Q: What does HSE06 on r2SCAN geometries give for an O atom (bonded to 3 In and 1 Zn; 2.69 Å from the defect) at interstitial H (charge -1; as H on metal; nearest metals Zn at 1.7 Å, Zn at 1.7 Å, Zn at 2.5 Å, Zn at 2.7 Å and In at 3.0 Å) in amorphous In-Ga-Zn oxide (In:Ga:Zn = 2:1:3) (remark: such values missed their lab check; a learned potential made the glass; usually not the lowest form at this charge; includes a lasting rearrangement of the glass)?
A: The ¹⁷O quadrupolar coupling constant C_Q is 3.80 MHz.

Q: What does DD-RSH-CAM give for W in an interstitial position (Wᵢ) in Al₂SbAs (P4̄m2, #115) (an ordered alloy) (remark: a lower state may be missing; a further charge may be stable; a charge may not be stable; this method missed its lab check)?
A: The max. stable charge state q is 2 e.